Simulation summary

Q: What does r2SCAN give for La6SbAs2Te3 (No. 12)?
A: The formation enthalpy is -1.8 eV per atom.

Task: estimate the r2SCAN result for Mg2Al3InO8 (No. 8) (remark: without LO-TO splitting).
Answer: top zone-centre optical mode 788 cm-1

Q: What does optPBE-vdW give for NbVW2 (No. 123) (remark: without LO-TO splitting)?
A: The top zone-centre optical mode is 310 cm-1.

Task: estimate the PET-MAD-S 1.6 (machine-learned potential) result for Cs2Mg2AsSb (No. 99).
Answer: Voigt–Reuss–Hill shear modulus 15.16 GPa, aggregate Young's modulus Y (VRH) 36.41 GPa, single-crystal elastic constant C11 49.47 GPa, single-crystal elastic constant C12 4.19 GPa, single-crystal elastic constant C13 12.67 GPa and single-crystal elastic constant C33 27.67 GPa

As measured, unstrained AgInTe2 (I-42d) has a smallest direct gap of 1.12 eV (300 K, absorption).
Q: What does AM05 give for chalcopyrite AgInTe2 (uniaxially strained by +2.25% along [110]) (remark: doubtful: the gap is so narrow that the bands may be crossed or inverted)?
A: The computed Eg (direct) is 0.150 eV.

Task: estimate the HSE06 result for Ga6N5P (No. 157) (remark: doubtful: it includes the strain energy of another functional's geometry).
Answer: formation enthalpy -0.4 eV per atom

Task: estimate the HSE06 result for BaMgZrSe4 (No. 125).
Answer: computed Eg (direct) 3.346 eV

Experimentally, unstrained AlP (cubic, F-43m) has a density of 2.4 g/cm³ (300 K).
Q: What does r2SCAN give for AlP (No. 136) (biaxial ε∥ = +1.5%, (100) plane)?
A: The length of lattice vector c is 3.957 angstrom, the crystallographic density Dx is 2.209 g cm⁻³, the average distance from each atom to its closest neighbor is 2.374 angstrom, the min. Al–1NN distance is 2.374 angstrom, the longest Al bond length in the first coordination shell is 2.403 angstrom and the εzz (z normal to the (100) plane) is -1.650 %.

Q: What does PET-OMAD-S (machine-learned potential) give for Pd3Hg (No. 139)?
A: The V/N is 16 Å3/atom.

Q: What does WC give for CaMoN2 (P63/mmc) (remark: doubtful: the gap is so narrow that the bands may be crossed or inverted)?
A: The computed Eg is 0.1 eV.

Q: What does r2SCAN+D3(BJ) give for bcc SF6 (Im-3m)?
A: The computed Eg is 7.0 eV.

Task: estimate the r2SCAN result for MgLu2IrO6 (No. 148).
Answer: crystallographic density Dx 9.436 g cm⁻³, average distance from each atom to its closest neighbor 2.043 angstrom, unit cell dimension a 5.498 angstrom, length of lattice vector c 13.36 angstrom and average of the 6 shortest interatomic distances from the Ir site 2.006 angstrom

Task: estimate the SevenNet-0 (machine-learned potential) result for Ti3Ir2NiGa2Al (No. 38).
Answer: bulk modulus B 141 GPa

Q: What does rev-vdW-DF2 give for CdGeN2 (No. 160)?
A: The lowest zone-centre optic mode frequency (negative when imaginary) is 84.56 cm-1.

Task: estimate the AM05 result for CoNi2Ga3 (No. 123).
Answer: density of states within about 0.2 eV of the Fermi energy 0.557 states/eV per atom, Voigt–Reuss–Hill shear modulus 56.36 GPa, aggregate Young's modulus Y (VRH) 153.5 GPa, single-crystal elastic constant C11 219.2 GPa, single-crystal elastic constant C12 167.1 GPa and single-crystal elastic constant C13 172.4 GPa

Q: What does PBEsol give for In4P2AsSb (No. 82)?
A: The single-crystal elastic constant C44 is 35.96 GPa, the νH is 0.294, the HV (empirical estimate) is 4.078 GPa, the polycrystalline longitudinal sound velocity is 4.183 km s⁻¹, the transverse elastic wave velocity in the polycrystal is 2.260 km s⁻¹ and the elastic Debye temperature θD is 246.8 K.

Task: estimate the MS-PBEl result for A15 Nb3Si (No. 223) (uniaxially strained by -0.5% along [110]).
Answer: density of states within about 0.2 eV of the Fermi energy 1.293 states/eV per atom, strain energy per atom 0.281 meV atom⁻¹ and uniaxial tensile stress (negative in compression) -0.963 GPa

Task: estimate the r2SCAN result for HgZnSSe (No. 160) (biaxial ε∥ = -0.5%, (0001) plane) (remark: without LO-TO splitting).
Answer: top zone-centre optical mode 295 cm-1

Q: What does r2SCAN+rVV10 give for Mg6SO3Se2 (P1) (+1% biaxial strain in the (100) plane)?
A: The strain energy per atom is 1.550 meV atom⁻¹ and the average in-plane normal stress (+ tensile, − compressive) is 1.447 GPa.

Task: estimate the HSE06 result for Rb2CuAuC4 (No. 47) (1 GPa).
Answer: unit cell dimension a 4.919 angstrom, b lattice parameter 5.161 angstrom, length of lattice vector c 7.981 angstrom, crystallographic density Dx 3.929 g cm⁻³, average distance from each atom to its closest neighbor 1.905 angstrom and min. C–1NN distance 1.232 angstrom

Task: estimate the PBEsol result for TiSi (No. 123) (remark: without LO-TO splitting).
Answer: top zone-centre optical mode 364 cm-1

Task: estimate the HISS+SOC result for Pt2CuGa (No. 47).
Answer: V/N 14 Å3/atom

Task: estimate the HSEsol+SOC result for W2NbC2Si (No. 38).
Answer: computed Eg 0.0 eV

Task: estimate the PBEsol result for Rh4NiRuAl6 (No. 139).
Answer: density of states within about 0.4 eV of the Fermi energy 0.312 states/eV per atom, Voigt–Reuss–Hill shear modulus 105.9 GPa, aggregate Young's modulus Y (VRH) 271.4 GPa, single-crystal elastic constant C11 357.2 GPa, single-crystal elastic constant C12 111.9 GPa and single-crystal elastic constant C13 152.3 GPa

Task: estimate the rVV10 result for ordered BeTe0.25S0.75 (No. 6).
Answer: bulk modulus B 35 GPa

Q: What does r2SCAN give for VZrTaO6 (P42nm)?
A: The magnetic moment is 0.2 μB/atom.

Q: What does HSE06 give for CdIn4As4Se (No. 160)?
A: The computed Eg is 0.4 eV.

Task: estimate the PBEsol result for SnSe2 (No. 122) (uniaxially strained by -4.5% along [110]) (remark: doubtful: it relaxed to a cell whose proportions differ from the given one's by over 8%).
Answer: strain energy per atom 2.967 meV atom⁻¹ and uniaxial tensile stress (negative in compression) -0.839 GPa

Q: What does PBEsol give for PoGa2S4 (No. 87)?
A: The elastic Debye temperature θD is 233.9 K.

Q: What does r2SCAN give for InGaPSb (No. 160) (uniaxially strained by +3.6% along [0001], zero transverse strain)?
A: The average distance from each atom to its closest neighbor is 2.612 angstrom, the min. Ga–1NN distance is 2.557 angstrom and the longest Ga bond length in the first coordination shell is 2.737 angstrom.

When unstrained BP (F-43m) is measured, the density is 2.89 g/cm³.
Task: estimate the r2SCAN result for wurtzite BP (uniaxially strained by -2.4% along [0001]).
Answer: unit cell dimension a 3.194 angstrom, length of lattice vector c 5.169 angstrom, crystallographic density Dx 3.038 g cm⁻³, average distance from each atom to its closest neighbor 1.944 angstrom, min. B–1NN distance 1.944 angstrom and longest B bond length in the first coordination shell 1.952 angstrom

Measurements on unstrained BaP2O6 (amorphous) find a refractive index of 1.585 (at 589.3 nm, melt-quenched glass, nominal batch composition).
Q: What does PBEsol give for BaP2O6 (No. 162) (lattice fixed to that of RaP2O6)?
A: The lowest zone-centre optic mode frequency (negative when imaginary) is 88.41 cm-1, the average high-frequency dielectric constant is 3.285, the direction-averaged n(0) is 1.812 and the refractive index difference ne − no is 0.012.